Calculated properties

Crystal & Space group & Case & Theory & Result \\
\hline
HfZrC2 & R-3m & - & SCAN & density of states within about 0.4 eV of the Fermi level 0.123 states/eV per atom \\
Au3Li & Pm-3m & (111) surface, 6.9 Å film & LDA & theoretical band gap 0.0 eV \\